Calculated properties

Formula	Case	Functional	Remark	Result
single In atom adsorbed at the B step edge (triangular microfacet) of Ru(0001)	-	transition-state theory on r2SCAN+rVV10 with PBEsol's prefactor	this method missed its lab check on barriers; the slab's magnetism may be an artefact	intralayer hop rate per path on the terrace, 25 °C 4.6e+10 s⁻¹
amorphous gallium-zinc oxide (5:1 Ga:Zn)	O atom (bonded to 2 Ga and 1 Zn; 2.93 Å from the defect) (the lower in coupling of 2 such) at an O vacancy with one H 2.4 Å away (charge -1; as H on metal; the missing O was bonded to 3 Ga; the metals nearest to the vacant site are Ga at 1.5 Å, Ga at 1.7 Å, Ga at 2.1 Å, Ga at 3.1 Å and Zn at 3.4 Å)	LAK on r2SCAN geometries	such values missed their lab check; a learned potential made the glass; metals trap two of the electrons	¹⁷O C_Q 4.28 MHz
amorphous mixed oxide of indium, gallium and zinc in the atomic proportions 1:3:2	Ga atom (bonded to 4 O; 3.39 Å from the defect) at an O vacancy with one H 3.8 Å away (charge -1; as H on metal; the missing O was bonded to 3 Ga; the metals nearest to the vacant site are Ga at 1.4 Å, In at 2.1 Å, Zn at 2.4 Å, Ga at 3.3 Å and Ga at 3.4 Å)	LAK on r2SCAN geometries	such values missed their lab check; a learned potential made the glass; metals trap two of the electrons, and in HSE06 such forms are almost never as stable as charge +1	NQCC C_Q for Ga-71 17.6 MHz
gas-phase dissociative electron attachment e⁻ + CoCp(thf) → Co(thf) + Cp⁻	thf: tetrahydrofuran	B2GP-PLYP-D3(BJ)//ωB97X-D3(BJ)	not checked against measurements	0 K thermochemical threshold energy 1.89 eV